DFT results

compound; space group; case; functional; remark; result
cubic calcium fluoride; -; Cl(F); DD-RSH-CAM; -; "nearest-neighbour Cl–F distance, charge state +4 1.57 angstrom; displacement of Cl from the lattice site in charge state +4 1.81 angstrom; nearest-neighbour Cl–F distance, charge state +2 1.78 angstrom; displacement of Cl from the lattice site in charge state +2 0.04 angstrom; nearest-neighbour Cl–Ca distance, charge state 0 2.59 angstrom; displacement of Cl from the lattice site in charge state 0 0.00 angstrom"
alpha-aluminium fluoride; -; Clᵢ; DFT (r2SCAN); the guest may have taken a host atom's site; "nearest-neighbour Cl–F distance, charge state +3 1.64 angstrom; nearest-neighbour Cl–Al distance, charge state -1 2.16 angstrom"
rutile MgF2; P42/mnm; interstitial Cl; DFT (r2SCAN); -; nearest-neighbour Cl–F distance, charge state +1 1.80 angstrom